DFT results

When a zinc-blende cadmium telluride(1 1 0) slab [F-43m] (d_slab = 11.4 Å) is calculated with GGA-PBE (remark: doubtful: it includes the strain energy of another functional's geometry), the γ_surf is 0.20 J/m².
We ran GGA-PBEsol on a wurtzite zinc telluride(11-20) slab [P6_3mc] (d_slab = 8.7 Å) (remark: doubtful: it includes the strain energy of another functional's geometry) and found that its γ_surf is 0.29 J/m². In experiments on ZnTe (F-43m), the surface energy is 0.56 J/m² ((110) face, fracture energy, fracture experiments).